First-principles data

Formula	Space group	Case	Theory	Remark	Result
Na₂ScCrO₄	P2/m, monoclinic	-	MACE-MPA-0 (machine-learned potential)	without LO-TO splitting	highest zone-center phonon frequency 541 cm⁻¹
LaYbH₂O₄	Pm, monoclinic	biaxial ε_∥ = -1.6%, (100) plane	HSE	-	volume 11.5 Å³ per atom
CBr₃F₃Ge	C2/m, monoclinic	-	HSE06+BSE	-	binding energy of the lowest direct exciton 2.400 eV; energy of the lowest bright exciton 3.010 eV
Pd₃Fe₇	C2/m, monoclinic	FM spin arrangement	DFT-LDA	-	net magnetic moment 2.03 μB per atom